Simulation summary

* VZr4S6Se4 (P3m1): r2SCAN+rVV10 (remark: doubtful: it includes the strain energy of another functional's geometry) formation energy -1.56 eV/atom
* PtSSe (P3m1, no. 156), at 1.5 GPa: rev-vdW-DF2 density of states within about 0.4 eV of the Fermi level 0.266 states/eV per atom
* C8H6N2O2Te4 (P-1), +2% biaxial strain in the (010) plane: HSEsol (remark: doubtful: the k-mesh, or the interpolation on it, may be too coarse) calculated band gap 0.23 eV
* VHf₂Si₂Ge (Cmmm, no. 65): HLE17 density of states within about 0.2 eV of the Fermi level 0.684 states/eV per atom
* AlLaP₂O₆ (R3̄m, no. 166), at 15 GPa: DFT (PBEsol) (remark: doubtful) hole mass (harmonic mean over directions) 2.914 m_e
* Co₂IrTi₃ (P3̄m1, no. 164), +3% [11̄00] uniaxial strain: DFT (PBEsol) mean transverse strain -1.115 %
* Rh₅IrWTa (Amm2, no. 38): r2SCAN meta-GGA volume 14.3 Å³/atom
* ZnCoZr₂ (P4/mmm, no. 123): HSE06 hybrid DFT (remark: not the ground state; doubtful) volume 17.0 Å³/atom